{"formula": "Ir₄Bi₄TeS₃", "sg": "No. 146", "xc": "DFT (r2SCAN)", "formation energy from the elements [eV per atom]": -0.29}
{"formula": "yttrium iridium phosphide (YIr₂P₂)", "sg": "No. 129", "xc": "rMS-RPBEl", "formation energy from the elements [eV per atom]": -0.98}
{"formula": "Se₂Cl", "sg": "No. 12", "xc": "SevenNet-l3i5+D3(BJ) (machine-learned potential)", "formation energy from the elements [eV per atom]": -0.19}
{"formula": "TaN", "sg": "P63/mmc", "xc": "PET-OMat-S (machine-learned potential)", "formation energy from the elements [eV per atom]": -0.91, "lab value": "TaN (B35 type, P6/mmm): formation enthalpy -59 kcal/mol (298 K)"}
{"formula": "barium strontium ruthenium oxide (BaSrRu₂O₆)", "sg": "No. 44", "xc": "MACE-MPA-0 (machine-learned potential)", "formation energy from the elements [eV per atom]": -1.88}
{"formula": "Ta-Pt-Ni compound TaPt₂Ni", "sg": "No. 59", "xc": "SCAN", "remark": "doubtful: it includes the strain energy of another functional's geometry", "formation energy from the elements [eV per atom]": -0.79}
{"formula": "LaPdSi2", "sg": "Cmcm", "xc": "r²SCAN+SOC", "formation energy from the elements [eV per atom]": -0.90}
{"formula": "Ba2IrCuO6", "sg": "I4/m", "xc": "vdW-DF-C09", "remark": "doubtful: it includes the strain energy of another functional's geometry", "formation energy from the elements [eV per atom]": -1.97}
{"formula": "Ta-Cu compound TaCu₃", "sg": "No. 225", "xc": "vdW-DF2", "remark": "doubtful: it includes the strain energy of another functional's geometry", "formation energy from the elements [eV per atom]": 0.21}
{"formula": "NaBe4As2P", "sg": "C2/m", "xc": "DFT (r2SCAN)", "formation energy from the elements [eV per atom]": -0.34}
{"formula": "niobium tungsten cobalt germanide (Nb₃WCo₂Ge₃)", "sg": "No. 38", "xc": "DFT (r2SCAN)", "remark": "doubtful", "formation energy from the elements [eV per atom]": -0.33}
{"formula": "Y-Ru-Al-Bi compound YRu₃AlBi", "sg": "No. 187", "xc": "RPA@r²SCAN", "remark": "doubtful: it includes the strain energy of another functional's geometry", "formation energy from the elements [eV per atom]": -0.10}
{"formula": "Hf₄MoSi₃C₈", "sg": "No. 156", "xc": "WC", "remark": "doubtful: it includes the strain energy of another functional's geometry", "formation energy from the elements [eV per atom]": 0.05}
{"formula": "C8H4P2", "sg": "P21/c", "xc": "r²SCAN+D4", "remark": "doubtful: it includes the strain energy of another functional's geometry", "formation energy from the elements [eV per atom]": 0.30}
{"formula": "indium palladium mercury chloride (In₂PdHg₂Cl₈)", "sg": "No. 12", "xc": "r²SCAN+rVV10", "formation energy from the elements [eV per atom]": -0.88}
{"formula": "palladium platinum boride (PdPtB)", "sg": "No. 43", "xc": "DFT (r2SCAN)", "formation energy from the elements [eV per atom]": -0.32}
{"formula": "Ca₂Al₂S₂Se₃", "sg": "No. 164", "xc": "PET-OMAD-S (machine-learned potential)", "remark": "doubtful: it includes the strain energy of another functional's geometry", "formation energy from the elements [eV per atom]": -1.41}
{"formula": "Mn-Fe-Pd compound MnFePd₂", "sg": "No. 139", "xc": "DFT (r2SCAN)", "remark": "not the ground state", "formation energy from the elements [eV per atom]": -0.25}
{"formula": "CuAgN₂C₂O₂", "sg": "No. 2", "case": "P-1 order with 100% unlike pairs", "xc": "MACE-MPA-0 (machine-learned potential)", "remark": "doubtful: it includes the strain energy of another functional's geometry", "formation energy from the elements [eV per atom]": 0.23}
{"formula": "TaTi₂Si₂C₅", "sg": "No. 156", "xc": "DFT-PBEsol", "formation energy from the elements [eV per atom]": -0.03}
{"formula": "MgAu4P2", "sg": "P42/mnm", "xc": "hybrid DFT (HSE06)", "remark": "doubtful: it includes the strain energy of another functional's geometry", "formation energy from the elements [eV per atom]": -0.04}
{"formula": "thallium lead bromide (Tl₂PbBr₄)", "sg": "No. 12", "xc": "PET-MAD-S 1.6 (machine-learned potential)", "formation energy from the elements [eV per atom]": -1.14}
{"formula": "Ta7Mo", "sg": "C2/m", "xc": "PET-OMat-S (machine-learned potential)", "formation energy from the elements [eV per atom]": -0.04}
{"formula": "Hf-Pt-Pd-Al compound Hf₃Pt₂PdAl₃", "sg": "No. 189", "xc": "DFT (LDA)", "remark": "doubtful: it includes the strain energy of another functional's geometry", "formation energy from the elements [eV per atom]": -0.95}
{"formula": "C₈H₉NO", "sg": "No. 2", "xc": "DFT-PBEsol", "remark": "doubtful: it includes the strain energy of another functional's geometry", "formation energy from the elements [eV per atom]": -0.20}
{"formula": "NaGeBi", "sg": "No. 186", "xc": "PET-OMat-S (machine-learned potential)", "formation energy from the elements [eV per atom]": -0.08}
{"formula": "calcium platinum boride (CaPt₆B₂)", "sg": "No. 191", "xc": "PBEsol+SOC", "formation energy from the elements [eV per atom]": -0.51}
{"formula": "sodium rhenium fluoride (NaReF₆)", "sg": "No. 166", "xc": "DFT (r2SCAN)", "formation energy from the elements [eV per atom]": -2.46}
{"formula": "rubidium mercury tin sulfide (Rb₂Hg₃Sn₂S₈)", "sg": "No. 2", "xc": "hybrid DFT (HSE06)", "remark": "doubtful: it relaxed to a cell whose proportions differ from the given one's by over 8%", "formation energy from the elements [eV per atom]": -0.61}
{"formula": "rubidium calcium tin selenide (Rb₂CaSn₂Se₄)", "sg": "No. 12", "xc": "SG4", "remark": "doubtful: it includes the strain energy of another functional's geometry", "formation energy from the elements [eV per atom]": -1.02}
{"formula": "CsPbBr₃ (caesium lead bromide)", "sg": "No. 167", "xc": "DFT-PBEsol", "formation energy from the elements [eV per atom]": -1.42}
{"formula": "Ca-Co-Ni-Ga compound Ca₄CoNi₃Ga₈", "sg": "No. 8", "xc": "hybrid DFT (HSE06)", "formation energy from the elements [eV per atom]": -0.44}